DFT results

* OH-terminated α-cristobalite SiO2(101), 4.9 single SiOH/nm², reaction O-SiH2(SiH3)* + O3 → O-SiH(SiH3)(OOOH)* (oxidant's insertion; following O-H* + Si3H8 → O-SiH2(SiH3)* + SiH4; the grafted Si is bonded to one O of the surface), 1.63 nm² cell: transition-state theory on HSE06-D3(BJ)//r²SCAN+rVV10 (remark: not checked against measurements; one determinant describes ozone poorly) log10 of the rate of crossing the barrier in s⁻¹ (from the gas at 1 Torr, per free site, 100 °C) 1.0, log10 of the rate of crossing the barrier in s⁻¹ (from the gas at 1 Torr, per free site, 200 °C) 1.2, log10 of the rate of crossing the barrier in s⁻¹ (from the gas at 1 Torr, per free site, 300 °C) 1.4, log10 of the rate of crossing the barrier in s⁻¹ (from the gas at 1 Torr, per free site, 400 °C) 1.5, log10 of the rate constant of crossing the barrier in s⁻¹ (from the adsorbed state, 100 °C) 8.4, log10 of the rate constant of crossing the barrier in s⁻¹ (from the adsorbed state, 200 °C) 9.2